DFT results

crystal & symmetry & system & method & average outward movement of the atoms coordinating the defect site [Å] & displacement d$_{max}$ of the most displaced host atom [Å] \\
\hline
SrCu2As2 & I4/mmm & neutral As-on-Cu antisite, 25-atom cell & DFT-PBEsol & 0.170 & 0.228 \\
ordered Si$_{0.5}$Ge$_{0.5}$ & Pmm2, #25 & neutral Si-site vacancy ($\mathrm{V_{Si}}$) (next to 3 Ge and 1 Si), 32-atom supercell & DFT-PBE & -0.157 & 0.212 \\
Ga$_2$O$_4$Zn spinel & - & neutral antisite Zn on the Ga sublattice ($\mathrm{Zn_{Ga}}$), 28-atom supercell & DFT-PBEsol & 0.051 & 0.054 \\
GeSiTi & Fdd2, #43 & neutral Ge-site vacancy ($\mathrm{V_{Ge}}$), 36-atom supercell & DFT-PBEsol & -0.052 & 0.172 \\